{"formula": "an isolated pair of neutral O and Ni atoms", "case": "lowest electronic state found", "xc": "scalar-relativistic r2SCAN", "highest occupied molecular orbital energy at a separation of 0.9 Å [eV]": -4.93, "highest occupied molecular orbital energy at a separation of 1 Å [eV]": -5.15, "highest occupied molecular orbital energy at a separation of 1.1 Å [eV]": -5.38, "highest occupied molecular orbital energy at a separation of 1.2 Å [eV]": -5.56, "highest occupied molecular orbital energy at a separation of 1.3 Å [eV]": -5.69, "highest occupied molecular orbital energy at a separation of 1.4 Å [eV]": -5.77}
{"formula": "neutral Ga atom interacting with a neutral Se atom in vacuum", "case": "energetically most favorable electronic state identified", "xc": "scalar-relativistic r2SCAN", "highest occupied molecular orbital energy at a separation of 0.25 Å [eV]": -1.48, "highest occupied molecular orbital energy at a separation of 0.3 Å [eV]": -1.86, "highest occupied molecular orbital energy at a separation of 0.35 Å [eV]": -2.69, "highest occupied molecular orbital energy at a separation of 0.4 Å [eV]": -4.12, "highest occupied molecular orbital energy at a separation of 0.45 Å [eV]": -4.21, "highest occupied molecular orbital energy at a separation of 0.5 Å [eV]": -3.10}
{"formula": "neutral Ne atom interacting with a neutral Ti atom in vacuum", "case": "energetically most favorable electronic state identified", "xc": "scalar-relativistic r2SCAN", "highest occupied molecular orbital energy at a separation of 0.4 Å [eV]": -4.46, "highest occupied molecular orbital energy at a separation of 0.45 Å [eV]": -4.20, "highest occupied molecular orbital energy at a separation of 0.5 Å [eV]": -4.10, "highest occupied molecular orbital energy at a separation of 0.6 Å [eV]": -3.18, "highest occupied molecular orbital energy at a separation of 0.7 Å [eV]": -2.57, "highest occupied molecular orbital energy at a separation of 0.8 Å [eV]": -3.81}
{"formula": "neutral K atom interacting with a neutral Ta atom in vacuum", "case": "energetically most favorable electronic state identified", "xc": "scalar-relativistic r2SCAN", "highest occupied molecular orbital energy at a separation of 0.3 Å [eV]": -4.70, "highest occupied molecular orbital energy at a separation of 0.35 Å [eV]": -4.49, "highest occupied molecular orbital energy at a separation of 0.4 Å [eV]": -5.35, "highest occupied molecular orbital energy at a separation of 0.45 Å [eV]": -5.18, "highest occupied molecular orbital energy at a separation of 0.5 Å [eV]": -5.20, "highest occupied molecular orbital energy at a separation of 0.6 Å [eV]": -4.83}
{"formula": "neutral H atom interacting with a neutral N atom in vacuum", "case": "energetically most favorable electronic state identified", "xc": "scalar-relativistic r2SCAN", "highest occupied molecular orbital energy at a separation of 0.6 Å [eV]": -8.92, "highest occupied molecular orbital energy at a separation of 0.7 Å [eV]": -8.79, "highest occupied molecular orbital energy at a separation of 0.8 Å [eV]": -8.67, "highest occupied molecular orbital energy at a separation of 0.9 Å [eV]": -8.59}
{"formula": "neutral Ga atom interacting with a neutral As atom in vacuum", "case": "energetically most favorable electronic state identified", "xc": "scalar-relativistic r2SCAN", "highest occupied molecular orbital energy at a separation of 2 Å [eV]": -5.48, "highest occupied molecular orbital energy at a separation of 2.2 Å [eV]": -5.13}
{"formula": "a free neutral Pb atom", "case": "lowest spin-unrestricted state found", "xc": "scalar-relativistic r2SCAN", "highest occupied orbital energy [eV]": -4.20}
{"formula": "neutral O atom interacting with a neutral F atom in vacuum", "case": "energetically most favorable electronic state identified", "xc": "scalar-relativistic r2SCAN", "highest occupied molecular orbital energy at a separation of 0.3 Å [eV]": -5.21, "highest occupied molecular orbital energy at a separation of 0.35 Å [eV]": -4.91, "highest occupied molecular orbital energy at a separation of 0.4 Å [eV]": -4.63, "highest occupied molecular orbital energy at a separation of 0.45 Å [eV]": -3.89, "highest occupied molecular orbital energy at a separation of 0.5 Å [eV]": -3.38, "highest occupied molecular orbital energy at a separation of 0.6 Å [eV]": -2.74}